DFT results

a CuInP₂S₆-type CuInP₂Se₆ monolayer (under -2% biaxial strain, relaxed from a polar initial structure, polarization up) was studied in PBEsol with spin-orbit coupling (remark: not checked against measurements; another form is lower than the polar one), where its theoretical band gap equals 0.97 eV.